Simulation summary

formula  space group  theory  result
Pd3Bi2Sb2  No. 12  DFT (r2SCAN)  avg. Bader vol. (Pd) 19.4 Å^3; avg. Bader vol. (Bi) 26.6 Å^3; avg. Bader vol. (Sb) 24.7 Å^3
C20H12CuN2O4  No. 14  r²SCAN+rVV10 shifted to the HSE06 gap  direct optical absorption onset E_onset at 1 μm⁻¹ 3.50 eV; calculated offset of the absorption onset above the band gap 0.00 eV; direct optical absorption onset E_onset at 10 μm⁻¹ 4.64 eV; direct contribution to the absorption coefficient at 589 nm 0.00 per μm; ideal solar cell efficiency for a 0.5 μm thick absorber with direct absorption only 0.4 %
Ag2MgCoF6  No. 14  r²SCAN+U  asymptotic Curie temperature -1.6 K
LaCo5Si3  No. 63  DFT (r2SCAN)  ⟨q_Bader⟩(La) 1.58 e; ⟨q_Bader⟩(Co) -0.32 e; ⟨q_Bader⟩(Si) 0.01 e
BaSr4Zn5  No. 123  DFT (r2SCAN)  V/N 30.2 A^3/atom
NaAsTeO5  P-1  DFT (r2SCAN)  m_e* 1.10 m₀
KYGeCl6  No. 163  r²SCAN+rVV10  occupation n_3p per Cl atom 5.5; centroid of the occupied Cl 3p PDOS (E_VBM = 0) -2.22 eV
PbPaUS6  P-31c  r²SCAN+rVV10  occupation n_6d per U atom 2.6; occupation n_5f per U atom 2.8; centroid of the occupied U 5f PDOS (E_VBM = 0) -1.28 eV; occupation n_3p per S atom 4.4; centroid of the occupied S 3p PDOS (E_VBM = 0) -2.40 eV
Ca3Pd7Ga4  No. 12  DFT (r2SCAN)  energy width ΔE of the hyperbolic window 0.00 eV; average imaginary part of the interband relative permittivity (800–2500 nm) 45
In2CrZr2S6  C2/m  DFT (r2SCAN)  hull distance 51 meV per atom; E_coh per atom 4.63 eV/atom; ρ_calc 4.17 g/cm^3
CoNi2Cu  No. 166  DFT (r2SCAN)  occupation n_3d per Co atom 7.7; DOS-weighted average of E − E_F over occupied Co 3d states -3.01 eV; occupation n_3d per Ni atom 8.8; DOS-weighted average of E − E_F over occupied Ni 3d states -2.23 eV; occupation n_3d per Cu atom 9.8; DOS-weighted average of E − E_F over occupied Cu 3d states -3.12 eV
CaMn2F10  No. 5  r²SCAN+U  ΔE_f -2.87 eV/atom
NaSr2CrF8  No. 14  r²SCAN+U  average spin moment m_s per Cr site including the moments it induces 3 Bohr magnetons
C14H12BrNO  No. 2  r²SCAN+rVV10  EFG V_zz (O) -17.2 ×10²¹ V/m²; asymmetry parameter of the electric field gradient at O 0.21; modulus of the oxygen nuclear quadrupole coupling e²Qq/h 10.6 MHz; O NQR frequency ν_NQR (highest line) 3.17 MHz; EFG V_zz (N) -10.3 ×10²¹ V/m²; asymmetry parameter of the electric field gradient at N 0.21
CaPt5Si2  Immm  DFT (r2SCAN)  B_0 176 GPa
Au4Al  No. 198  DFT (r2SCAN)  ⟨q_Bader⟩(Au) -0.49 e; ⟨q_Bader⟩(Al) 1.98 e